Calculated properties

Task: estimate the optB88-vdW result for the (111) YB6 surface (No. 221) (11.8 Å film).
Answer: density of states within about 0.2 eV of the Fermi level 0.103 states/eV per atom

Q: What does PET-OMAD-S (machine-learned potential) give for IrLaP (No. 109)?
A: The formation energy is -1.2 eV per atom.

Task: estimate the MACE-MPA-0 (machine-learned potential) result for ZrSiO4 (No. 3).
Answer: formation energy -3.1 eV per atom
In the lab, ZrSiO4 (phase not stated) shows a formation enthalpy of -2023.8 kJ/mol (298 K).

Task: estimate the LDA result for PtBaSi (No. 198).
Answer: density of states within about 0.4 eV of the Fermi level 0.278 states/eV per atom